When an O atom (bonded to 1 In, 1 Ga and 1 Zn; 3.26 Å from the defect) at an O vacancy (charge 0; the missing O was bonded to 2 In and 1 Zn; nearest metals Zn at 1.7 Å, In at 1.9 Å, In at 2.4 Å, Zn at 2.9 Å and Zn at 3.1 Å) in a-InGaZnO4 obtained at a quenching rate of 270 K ps⁻¹ is calculated with r2SCAN (remark: such values missed their lab check; a learned potential made the glass), the ¹⁷O QCC (C_Q) is 5.89 MHz and the quadrupolar asymmetry is 0.31. We ran r2SCAN on an O atom (bonded to 2 In, 1 Ga and 1 Zn; 3.52 Å from the defect) at an O vacancy (charge 0; the missing O was bonded to 1 In, 1 Ga and 1 Zn; nearest metals In at 1.4 Å, Zn at 1.9 Å, Zn at 2.7 Å, Ga at 3.1 Å and In at 3.4 Å) in amorphous In-Ga-Zn oxide (In:Ga:Zn = 4:2:3) (remark: such values missed their lab check; a learned potential made the glass; the sign means little, as η is near 1) and found that its ¹⁷O QCC (C_Q) is 3.21 MHz and its quadrupolar asymmetry is 0.93.